| crystal | symmetry | case | theory | result | measured |
|---|---|---|---|---|---|
| monoclinic Ca3C3S | Cm | - | r2SCAN | calculated density 2.55 g cm⁻³; E_hull (compound itself excluded from the hull) 77 meV/atom | - |
| monoclinic HfCl4 | P2/c | - | r²SCAN+rVV10 | calculated density 3.96 g cm⁻³; E_hull (compound itself excluded from the hull) -508 meV/atom; cohesive energy (E_coh) 4.56 eV per atom | density 3.9 g/cm³, cohesive energy 4.33 eV per atom (heats of formation) |
| orthorhombic NiCoTbSi6 | Cmcm | - | r2SCAN | calculated density 5.41 g cm⁻³; density of states at the Fermi level 0.21 per eV per atom | - |
| fcc Sn | - | without spin polarization | r2SCAN | calculated density 7.21 g cm⁻³; cohesive energy (E_coh) 3.01 eV per atom; density of states at the Fermi level 0.511 per eV per atom | Sn (phase not stated): cohesive energy 301 kJ/mol (atomization enthalpy at 0 K); Sn (white (β), I41/amd): density 7.28 g/cm³ (298 K) |
| rhombohedral LiSH | R3m | - | r²SCAN+rVV10 | calculated density 1.44 g cm⁻³; E_hull (compound itself excluded from the hull) 70 meV/atom; cohesive energy (E_coh) 3.14 eV per atom | LiSH (P42/mmc): density 1.38 g/cm³ |
| Ca2CuZn | P63/mmc | - | r²SCAN+rVV10 | calculated density 3.17 g cm⁻³; cohesive energy (E_coh) 2.70 eV per atom | - |
| tetragonal InLa2Ge2 | P4/mbm | - | r2SCAN | calculated density 6.73 g cm⁻³; E_hull (compound itself excluded from the hull) -42 meV/atom; cohesive energy (E_coh) 4.47 eV per atom; density of states at the Fermi level 0.47 per eV per atom | - |
| orthorhombic AgNaTe | Pnma | - | r2SCAN | calculated density 5.67 g cm⁻³; E_hull (compound itself excluded from the hull) -29 meV/atom; cohesive energy (E_coh) 2.73 eV per atom | - |